Simulation summary

Calculations on a neutral Al-on-P antisite (site 3 of 3) in Ga4Al2P3As3 [P3m1] (36-atom cell) with LDA (remark: doubtful: the moment doesn't fit the electron count, so bands are partly filled on this k-mesh) yield a net spin moment of the cell of 0.532 μB and a largest spin moment on one atom of 0.048 μB.
Calculations on the neutral point defect Vac(Ta) in ordered Ta₀.₅Nb₀.₅Co₂ [F4̄3m] (supercell size: 24 atoms) with PBEsol (remark: doubtful) yield a net spin moment of the cell of 0.031 μB.